solid C6H14S2Te (SMILES CC(C)S[Te]SC(C)C), molecular crystal, space group P-1, 2 formula units per primitive cell | rev-vdW-DF2 (remark: this method missed its lab check on differences between like compounds) | ZPE correction to the sublimation energy -2.5 kJ mol⁻¹
solid Bi2(Et)4Te, molecular crystal, space group P43212, 4 formula units per primitive cell | rev-vdW-DF2 (remark: this method missed its lab check on differences between like compounds) | ZPE correction to the sublimation energy -2.4 kJ mol⁻¹